r²SCAN run on P2 Ti1(110) surface (I4/mcm) finished: vacuum work function = 5.40 eV
r²SCAN run on ThMnCu4 (F-43m), (110) surface finished: vacuum work function = 3.88 eV
r2SCAN+rVV10 run on Bi8 Rh5(100) surface (P-1) finished: vacuum work function = 4.04 eV
r²SCAN run on Ga2 Ge1 Zr1(171) surface (Cmcm) finished: vacuum work function = 4.13 eV